Computed values

Fe₂BiSbO₆ (space group Cm, No. 8), +2% biaxial strain in the (100) plane | HSE | max. atomic spin moment ms 4.177 μB
GeIn₂STe₃, isolated sheet | RPBE | calculated energy gap 0.00 eV
Sc3In2AlN6 (space group P3m1), +1.5% biaxial strain in the (0001) plane, other dimensions held | GGA-PBEsol | mean NN distance 2.240 angstrom | shortest N–X distance (X in the first shell) 2.150 angstrom | largest N–ligand distance in the first coordination shell 2.343 angstrom
CuBa₂Te₃ (space group P6̄, No. 174), at 6 GPa | PBE+D3(BJ) (remark: doubtful) | density of states at the Fermi level 0.263 states/eV per atom
GaInSe₂ (space group P6₃mc, No. 186) | DFT-LDA (remark: without LO-TO splitting) | highest Γ-point phonon frequency 277 cm-1
Ga₂SeS (space group R3m, No. 160) | SevenNet-l3i5+D3(BJ) (machine-learned potential) | formation energy per atom -0.64 eV atom⁻¹
WMoS2Se2 (space group P3m1) | optB88-vdW | directional harmonic mean hole mass ⟨1/mh*⟩⁻¹ 0.764 m0
Zn₅CdS₆ (space group P3m1, No. 156) | MACE-MPA-0 (machine-learned potential) | average volume per atom 21.2 Å³ per atom